Computed values

Task: estimate the r2SCAN+rVV10 result for an M-phase (P21/c) Hf0.5Zr0.5O2 (001) film with 6 layers of metal ions and vacuum on both sides (Hf and Zr alternating plane by plane, 1 surface O swapped for 2 Cl apiece on each side of a cell of area 27 Å²) (remark: not checked against measurements).
Answer: mean bond length of O bound to 4 cations (at the face with the lower vacuum level) 2.19 Å and mean Bader charge of O bound to 4 cations (at the face with the lower vacuum level) -1.34 e